The point defect Sn_Al (site 1 of 2) in AlGa₂P₃ (Pm) (substitution level 1/4) was studied in r2SCAN meta-GGA, where its energy of substitution equals 2.51 eV.
Within DFT-LDA, the (001) surface of AsScSe (Pnma) (d_slab = 4.5 Å) is found to have an ionisation energy of 5.60 eV.
Within HSE06 hybrid DFT, the point defect Cu_Ga⁰ in CuGaMnS₃ (P1) (simulation box of 36 atoms) (remark: doubtful: the moment doesn't fit the electron count, so bands are partly filled on this k-mesh) is found to have a computed widest DOS gap near the Fermi level EF of 1.764 eV, a computed occupied-unoccupied gap of 0.000 eV, a net μ_spin per cell of 1.5 Bohr magnetons and a highest spin magnetic moment among all atomic sites of 4.368 Bohr magnetons.
An isolated sheet of GeNbTe₄ (Cmc2₁) (number of layers: 2) was studied in DFT-LDA, where its work function equals 4.73 eV.
Within HSE06 hybrid DFT, a (110)-oriented slab of AgAuTa (approx. thickness 8 Å, Cd instead of the outermost Ag) is found to have a computed band gap of 0.00 eV.
Ag₂AlY₃ (P4/mmm) was studied in r2SCAN meta-GGA, where its DOS near EF (about ±0.4 eV) equals 0.621 states/eV per atom.
Within DFT (PBEsol), the (100) surface of AgI₂Rb (I4̄m2) (d_slab = 9.0 Å) is found to have an ionisation energy of 5.27 eV.
Within r2SCAN meta-GGA, the point defect Sb_Si in Ag₃F₇Si (Cm) (substitution level 1/4) (remark: doubtful: it includes the strain energy of another functional's geometry) is found to have an energy of substitution of 5.47 eV.